1. HfVIr$_6$ [#225]: r²SCAN E$_f$ -0.7 eV per atom
2. Hf$_5$C$_4$P [#71]: r²SCAN E$_f$ -1.1 eV per atom